Computed values

Task: estimate the DFT (r2SCAN) result for an In atom (bonded to 5 O and 1 H; to 6 O without the defect; 1.94 Å from the defect) at an O vacancy holding one H (charge -1; as H on metal; the missing O was bonded to 2 In and 1 Ga; nearest metals Ga at 1.7 Å, In at 2.1 Å, Zn at 2.7 Å, In at 3.4 Å and Zn at 3.5 Å) in In-Ga-Zn oxide (amorphous, 4:2:3 metal atomic ratio) (remark: such values missed their lab check, which had only other elements; a learned potential made the glass; it may ionize in a larger cell; metals trap two of the electrons, and in HSE06 such forms are almost never as stable as charge +1; includes a lasting rearrangement of the glass).
Answer: quadrupole coupling C_Q of ¹¹⁵In 176 MHz and field-gradient asymmetry η 0.21

Task: estimate the DFT (PBEsol) result for a single Mo self-diffusion hop by the vacancy mechanism in Mo (Im$\bar{3}$m) (d = 2.73 Å, Δ(x, y, z) = (0.5, 0.5, 0.5) in fractional coordinates) (remark: not checked against measurements).
Answer: energy barrier 1.31 eV